DFT results

* Au5 Ca1 Zn2 (space group Immm): DFT-r2SCAN Ca 3d partial density of states at the Fermi level per eV per Ca atom 0.37, Au 5d partial density of states at the Fermi level per eV per Au atom 0.078, Zn 3d partial density of states at the Fermi level per eV per Zn atom 0.006
* Co3 Cu1 Pd2 Se8 (space group R3m): DFT-r2SCAN EFG tensor eigenvalue Vzz for Cu -0.86 ×10²¹ V/m², ηQ(Cu) 0.00, magnitude of the Cu quadrupole coupling constant 4.55 MHz, maximum copper nuclear quadrupole resonance (NQR) frequency 2.28 MHz, EFG tensor eigenvalue Vzz for Co -2.24 ×10²¹ V/m², ηQ(Co) 0.34
* I1 In1 O6 Pb1 (space group P312): DFT-r2SCAN formation energy per atom -1.00 eV/atom
* YSc3Ni8 (space group P3m1): DFT-r2SCAN nearest-neighbour Ni–Ni distance 2.41 Å, nearest-neighbour Sc–Ni distance 2.78 Å, nearest-neighbour Y–Ni distance 2.88 Å
* rhombohedral perovskite PrNiO3: r2SCAN+U nearest-neighbour Ni–O distance 1.94 Å, nearest-neighbour Pr–O distance 2.41 Å
* O4 Sr1 Tl1 V1 (space group P212121): r2SCAN shifted to the HSE06 gap photon energy at which the direct absorption coefficient reaches 1 μm⁻¹ 4.48 eV, computed offset of the absorption onset above the band gap 0.17 eV, photon energy at which the direct absorption coefficient reaches 10 μm⁻¹ 4.67 eV, 589 nm absorption coefficient due to k-conserving transitions 0.00 per μm, ideal solar cell efficiency for a 0.5 μm thick absorber with direct absorption only 0.0 %
* NaMnNpBr6 (space group P-31c): r2SCAN+U occupied Br 4p band centre relative to the VBM -2.41 eV
* Mg2Mn12P7 (space group P-6): DFT-r2SCAN mean net atomic charge of Mg from Bader analysis 1.67 e, mean net atomic charge of Mn from Bader analysis 0.55 e, mean net atomic charge of P from Bader analysis -1.42 e
* Bi1 In1 S2 Se1 (space group P21/m): r2SCAN+rVV10 shifted to the HSE06 gap computed offset of the absorption onset above the band gap 0.44 eV, photon energy at which the direct absorption coefficient reaches 10 μm⁻¹ 2.61 eV, 589 nm absorption coefficient due to k-conserving transitions 0.00 per μm, ideal solar cell efficiency for a 0.5 μm thick absorber with direct absorption only 12.5 %
* As1 S1 Sn3 Te1 (space group P21/m): r2SCAN+rVV10 elastic stiffness C11 52.0 GPa, elastic stiffness C12 38.1 GPa, elastic stiffness C13 9.7 GPa, elastic stiffness C22 68.8 GPa, elastic stiffness C23 14.7 GPa, elastic stiffness C33 48.4 GPa
* As2 Hg1 (space group C2/m): r2SCAN+rVV10 resistivity × MFP, worst axis 107 ×10⁻¹⁶ Ω m²
* Cu10 Mg1 Y1 (space group Pmmm): DFT-r2SCAN real part of the dielectric function at 633 nm -11, imaginary part of the dielectric function at 633 nm 11
* CuPtCl5 (space group C2/c): r2SCAN+U+rVV10 Cu 3d partial density of states at the Fermi level per eV per Cu atom 0.44, Pt 5d partial density of states at the Fermi level per eV per Pt atom 0.30, Cl 3p partial density of states at the Fermi level per eV per Cl atom 0.17
* Al2 Cr1 Cu1 Ir2 V2 (space group P-4m2): DFT-r2SCAN V 3d partial density of states at the Fermi level per eV per V atom 0.70, Cr 3d partial density of states at the Fermi level per eV per Cr atom 0.66, Ir 5d partial density of states at the Fermi level per eV per Ir atom 0.26, Cu 3d partial density of states at the Fermi level per eV per Cu atom 0.10, Al 3p partial density of states at the Fermi level per eV per Al atom 0.11
* GeVSe4 (space group P2/m): DFT-HSE06 computed energy band gap 0.00 eV
* N2 S2 Sn1 (space group C2/m): r2SCAN+rVV10 elastic stiffness C44 4.2 GPa, elastic stiffness C55 3.9 GPa, elastic stiffness C66 32.7 GPa, elastic stiffness C15 0.7 GPa, elastic stiffness C25 -1.1 GPa, elastic stiffness C35 0.7 GPa